[r²SCAN+rVV10] Ni2MoSe5 [P3m1] (remark: the magnetic order is undecided): magnetic moment = 0.01 μB per atom